Simulation summary

With BLYP, we obtain for TiRh3 [Pm-3m] a formation energy of -0.64 eV/atom.